First-principles data

| crystal | space group | case | method | remark | result |
|---|---|---|---|---|---|
| (11-20) rhombohedral B₂PSb surface | R3m | 3.5 Å film | LAK | - | E_vac − E_VBM 5.5 eV |
| rhombohedral Ta₄Co₇Ag | R-3m | neutral Ta vacancy (VTa) (next to 3 Ag, 9 Co and 4 Ta), 36-atom cell | BEEF-vdW | - | density of electronic states g(E) within roughly 0.4 eV on either side of the Fermi level 1.421 states/eV per atom; spin polarization P close to the Fermi level -18.35 %; total magnetic moment per cell 12.01 μ_B; largest on-site spin moment 0.925 μ_B |
| (10-10) hexagonal In₂AlAs₃ surface | P6₃mc | 10.9 Å film | HSE06 hybrid DFT | - | CBM depth below vacuum 3.9 eV |
| trigonal LaAg₃Sb₂ | P-3m1 | - | HSE06 hybrid DFT | - | calculated lowest direct band-gap energy E_dir 0.776 eV |
| (001) cubic Ni₄AgS₈ surface | F-43m | 14.4 Å film | PET-OMat-S (machine-learned potential) | - | specific surface energy 0.3 J m-2 |
| tetragonal ScTi₄In₅ | P4/mmm | - | HSE06 hybrid DFT | doubtful | total magnetic moment per atom 0.2 μB/atom |
| cubic MgRh₂ | Fd-3m | Ba substituting for Mg (BaMg), 1 in 8 | HSE06 hybrid DFT | doubtful | substitutional energy 1.3 eV |
| tetragonal CaZnTa₂N₂O₄ | I-42m | - | HSE06 hybrid DFT | - | volume per atom 12 Å³/atom |
| IrCo | - | (010) slab, about 8 Å thick ({0001} on the underlying hexagonal axes) | HSE06 hybrid DFT | - | density of electronic states g(E) within roughly 0.2 eV on either side of the Fermi level 0.414 states/eV per atom; spin polarization P close to the Fermi level 15.06 %; largest on-site spin moment 2.353 μ_B |
| monoclinic Hf₂Zr₂SnS₁₀ | C2/m | freestanding sheet, 1 layer | r²SCAN+D3(BJ) | - | ΔEf -1.5 eV per atom |
| (001) tetragonal La₃RhSe₂ surface | I4/mmm | 8.9 Å film | r2SCAN meta-GGA | - | E_vac − EF 2.7 eV |
| (110) tetragonal TiCoAgAl surface | P4mm | 16.1 Å film | DFT (PBEsol) | - | specific surface energy 1.6 J m-2 |
| Ni2As | Fm-3m | (111) surface, 15.6 Å film | HSE06 hybrid DFT | - | density of electronic states g(E) within roughly 0.2 eV on either side of the Fermi level 0.590 states/eV per atom |
| Zr5SnGe2 | Fmmm | Ga substituting for Sn, 1 in 4 | r²SCAN-L | doubtful: it includes the strain energy of another functional's geometry | substitutional energy 0.3 eV |
| tetragonal WRuNi₂ | P4/mmm | - | DFT (PBEsol) | - | density of electronic states g(E) within roughly 0.4 eV on either side of the Fermi level 0.754 states/eV per atom |
| Zr₂PdAl | - | (110) slab, about 11 Å thick, with In for the outermost Al | HISS | - | calculated E_gap 0.0 eV |